At the optB88-vdW level, NaLiTe2 (P63/mmc) (at 1.5 GPa) shows an atomic volume of 28.0 A^3/atom.
At the rSCAN level, TaNbAs2 (Imm2) (+1% biaxial strain in the (001) plane) shows an E(ε) − E(0) of 3.593 meV/atom and an average in-plane stress (σxx + σyy)/2 (tensile > 0) of 3.334 GPa.